## Al4PtRh3 [Pmmm, No. 47]
N12 results
density of states N(E) averaged over approximately EF ± 0.2 eV: 0.269 states/eV per atom

## Cu3SbS4 [P-43m, No. 215], uniaxial strain ∥ [111]: +2.4%, transverse dimensions constant
PBEsol results
density of states N(E) averaged over approximately EF ± 0.2 eV: 0.320 states/eV per atom
strain energy: 4.234 meV atom⁻¹
axial stress under uniaxial loading (tensile positive): 2.891 GPa

## RuPd3 [Pm-3m]
r2SCAN results
density of states N(E) averaged over approximately EF ± 0.2 eV: 1.454 states/eV per atom
average vF: 3.483 10⁵ m/s
Drude ħω_p (rms average over x, y and z): 7.490 eV
direction-averaged resistivity scaling figure of merit (ρ0λ): 4.557 10⁻¹⁶ Ω m²

## BaZnGaSi2 [I-4m2]
rev-vdW-DF2 results
density of states N(E) averaged over approximately EF ± 0.2 eV: 0.213 states/eV per atom

## InCo2Ta [Fm-3m, No. 225], cell parameters taken from TaRu2In
r2SCAN results
density of states N(E) averaged over approximately EF ± 0.2 eV: 0.368 states/eV per atom
average vF: 3.457 10⁵ m/s
electron spin polarization in an energy window around EF: 15.18 %
maximum site-projected spin moment: 1.284 μB

## PtRh [P4/nmm, No. 129]
WC results
density of states N(E) averaged over approximately EF ± 0.2 eV: 1.673 states/eV per atom
average vF: 3.402 10⁵ m/s

## ZnNb [P4/mmm, No. 123]
PBEsol results
density of states N(E) averaged over approximately EF ± 0.2 eV: 0.475 states/eV per atom
average vF: 6.056 10⁵ m/s
isotropic shear modulus μ (Hill approximation): 69.89 GPa
Young's modulus E in the Hill approximation: 183.1 GPa
elastic constant C11: 252.0 GPa
elastic constant C12: 112.5 GPa

## ZrHf3O [Pm-3m, No. 221]
TPSS results
density of states N(E) averaged over approximately EF ± 0.2 eV: 0.689 states/eV per atom

## FeB-type HfSi
r2SCAN+SOC results
density of states N(E) averaged over approximately EF ± 0.2 eV: 0.186 states/eV per atom

## Cu3Rh2 [R-3m, No. 166]
r2SCAN+SOC results
density of states N(E) averaged over approximately EF ± 0.2 eV: 0.836 states/eV per atom

## Mo2C [P-31m]
LDA results
density of states N(E) averaged over approximately EF ± 0.2 eV: 0.633 states/eV per atom

## Zn5Pd [P-62m, No. 189]
HSE06 results
density of states N(E) averaged over approximately EF ± 0.2 eV: 0.225 states/eV per atom

## NbZrC2 [R3m, No. 160]
HSE06 results
density of states N(E) averaged over approximately EF ± 0.2 eV: 0.416 states/eV per atom
average vF: 3.776 10⁵ m/s

## SrCuO2 [Cmcm], -2% biaxial strain in the (010) plane
WC results
remark: doubtful: a missing or small moment may come from starting with too little spin, or none
density of states N(E) averaged over approximately EF ± 0.2 eV: 0.174 states/eV per atom

## ScPdCuZn [F-43m]
LAK results
density of states N(E) averaged over approximately EF ± 0.2 eV: 0.506 states/eV per atom
average vF: 6.404 10⁵ m/s

## GaHf2C [R3m, No. 160]
WC results
density of states N(E) averaged over approximately EF ± 0.2 eV: 0.275 states/eV per atom
average vF: 5.865 10⁵ m/s

## GaCuW4 [I422, No. 97]
MS2 results
density of states N(E) averaged over approximately EF ± 0.2 eV: 0.573 states/eV per atom

## Ni2InSi2 [I4/mmm, No. 139], cell parameters taken from MgNi2Si2
r2SCAN results
density of states N(E) averaged over approximately EF ± 0.2 eV: 0.518 states/eV per atom
Drude ħω_p (rms average over x, y and z): 6.601 eV
bare in-plane plasma frequency ωp,ab: 6.617 eV
c-axis unscreened plasma energy: 6.569 eV
direction-averaged resistivity scaling figure of merit (ρ0λ): 7.729 10⁻¹⁶ Ω m²
resistivity–mean free path product in the basal plane: 7.535 10⁻¹⁶ Ω m²

## Cu2AgRu [Pmm2, No. 25]
PBEsol results
density of states N(E) averaged over approximately EF ± 0.2 eV: 0.571 states/eV per atom
average vF: 4.100 10⁵ m/s
isotropic shear modulus μ (Hill approximation): 53.73 GPa
Young's modulus E in the Hill approximation: 146.9 GPa
Drude ħω_p (rms average over x, y and z): 5.184 eV
direction-averaged resistivity scaling figure of merit (ρ0λ): 10.24 10⁻¹⁶ Ω m²

## Ni2Al3 [Immm, No. 71]
r2SCAN+rVV10 results
density of states N(E) averaged over approximately EF ± 0.2 eV: 0.416 states/eV per atom

## Al3MgO [Pm-3m, No. 221]
HSE06 results
density of states N(E) averaged over approximately EF ± 0.2 eV: 0.541 states/eV per atom

## SnCuNiPd [I-4m2, No. 119]
HSEsol results
density of states N(E) averaged over approximately EF ± 0.2 eV: 0.289 states/eV per atom
average vF: 8.989 10⁵ m/s

## Ba2P [I41/amd, No. 141], cell parameters taken from Sr2P
r2SCAN+SOC results
density of states N(E) averaged over approximately EF ± 0.2 eV: 0.591 states/eV per atom

## Pt6AuMn [Fm-3m]
HISS results
remark: not the ground state; doubtful
density of states N(E) averaged over approximately EF ± 0.2 eV: 0.407 states/eV per atom